Within HSE06 on r2SCAN+rVV10 geometries, polar orthorhombic (Pca21) HfO2 with Se on 6.25% of the anion sites (stress-free, Hf32O60Se4 cell, uniform polarization reversal through the tetragonal structure) (remark: not checked against measurements; the tetragonal structure is no minimum here, so the path may pass by others) is found to have a transition-state energy for polarization switching, relative to the initial polar state of 99.5 meV per formula unit.

The etch step (*O)3Si(SH) + H2O(g) → (*O)3Si(OH) + H2S(g) (H2O replacing SH) on α-cristobalite SiO2(101) slab terminated by 4.9 single Si–OH groups per nm² of surface (1.63 nm² supercell) was studied in transition-state theory on HSE06-D3(BJ)//r2SCAN+rVV10 with a CCSD(T) cluster correction (remark: r2SCAN+rVV10 missed its lab check on barriers; a higher saddle may lie on the way), where its decadic logarithm of the barrier-crossing frequency per vacant site in s⁻¹ from the gas at 1 Torr and 250 °C equals -6.1, its decadic logarithm of the barrier-crossing frequency per vacant site in s⁻¹ from the gas at 1 Torr and 600 °C equals -2.8, its log10(k/s⁻¹) for barrier crossing from the adsorbed state at 25 °C equals -12.4, its log10(k/s⁻¹) for barrier crossing from the adsorbed state at 250 °C equals -1.8 and its log10(k/s⁻¹) for barrier crossing from the adsorbed state at 600 °C equals 3.9.

Within ωB97X-D3(BJ), the gas-phase abstraction Ni(tmeda)Cl2 + CH3 → Ni(tmeda)Cl + CH3Cl (tmeda: tetramethylethylenediamine) is found to have a Hirshfeld charge of Ni in the first product of -0.02 e, a r(C–Cl) for the bond formed in the second product of 1.77 Å, a Mayer bond order (MBO) of the newly formed C–Cl bond in the second product of 0.97 and a q_Hirshfeld(C) in product 2 of -0.08 e.

The initial uptake of tetrakis(dimethylamido)hafnium after the inhibitor (dimethylamino)trimethylsilane (100 Pa; a full layer wherever it stays) on bare W(110) versus amorphous Si3N4 with 4.3 F and 4.3 NH per nm² (p_precursor = 10 Pa) was studied in transition-state theory on optB88-vdW//r2SCAN+rVV10 (no better than guessing on published processes) (remark: r2SCAN+rVV10 missed its lab check on sticking probabilities; first steps on ideal surfaces, not a film's selectivity; one patch of a glass that a learned potential made; the slab has a lower form; this approach missed its lab check on selectivity; uptake on W(110) may be too high), where its log10 of the uptake rate on W(110) over that on fluorinated Si3N4 (150 °C) equals -10.7.

Within RPBE-D3(0) on r2SCAN+rVV10 geometries, one HF molecule on free-standing monolayer 1H-WS2 with two S vacancies, one in each face and as close as they can be (remark: r2SCAN+rVV10 missed its lab check on the few such cases measured; the molecule can also react with the sheet) is found to have an adsorption energy at the physisorption minimum (negative for binding) of -0.319 eV.

Within r²SCAN, an isolated 1.95 nm thick (001) slab of moly disilicide in I4/mmm, tetragonal (15 atomic planes, both surfaces ending in Si 1.29 Å above the adjacent Mo plane as cut) is found to have a relaxed d_1,2 (top layer = 1) of 1.220 Å, a relaxed d_2,3 (top layer = 1) of 1.275 Å and a relaxed d_3,4 (top layer = 1) of 1.299 Å.

an isolated F⁰–Bi⁰ atom pair (lowest state identified, spin-unrestricted SCF) was studied in scalar-relativistic r2SCAN, where its net number of unpaired electrons at 0.25 Å equals 0.00, its net number of unpaired electrons at 0.3 Å equals 0.00, its net number of unpaired electrons at 0.4 Å equals 2, its net number of unpaired electrons at 0.45 Å equals 2, its net number of unpaired electrons at 0.5 Å equals 2 and its net number of unpaired electrons at 0.6 Å equals 0.00.

I atom loss from gaseous CBr3I to form CBr3 was studied in ωB97M-V//ωB97X-D3(BJ) (remark: not checked against measurements), where its bond strength (BDE, 0 K) equals 1.60 eV.